First-principles data

r2SCAN+U gives Li2MnSiO4 [Pc] a maximum spin moment within an atomic sphere of 4.06 Bohr magnetons and an energy of the lowest competing magnetic order relative to the lowest altermagnetic order of -3.2 meV per magnetic atom. DFT (r2SCAN) gives Mg$_{2}$Co$_{5}$GaSi$_{2}$ [#127] a maximum spin moment within an atomic sphere of 0.82 Bohr magnetons, a splitting between spin-up and spin-down bands averaged over the top 1 eV of filled states of 0.017 eV, an average spin splitting within 1 eV above the conduction band minimum of 0.043 eV, a largest transport spin polarization of 5 % and an energy of the lowest competing magnetic order relative to the lowest altermagnetic order of 1.6 meV per magnetic atom. DFT (r2SCAN) gives Ti$_{3}$Cu$_{4}$Al$_{2}$ [#164] a maximum spin moment within an atomic sphere of 0.72 Bohr magnetons. DFT (r2SCAN) predicts that V2Fe2Co2GaAl [P-4m2] has a maximum spin moment within an atomic sphere of 1.66 Bohr magnetons and an energy of the lowest competing magnetic order relative to the lowest altermagnetic order of -0.3 meV per magnetic atom. r2SCAN+U+rVV10 gives LiTl$_{3}$Mn$_{2}$Cl$_{8}$ [#164] a maximum spin moment within an atomic sphere of 4.27 Bohr magnetons. DFT (r2SCAN) gives Y$_{12}$Co$_{5}$Sb [#71] a maximum spin moment within an atomic sphere of 1.52 Bohr magnetons. DFT (r2SCAN) predicts that ScMgTi [#129] has a maximum spin moment within an atomic sphere of 0.92 Bohr magnetons. DFT (r2SCAN) predicts that TiMnRuGe [#119] has a maximum spin moment within an atomic sphere of 3.33 Bohr magnetons.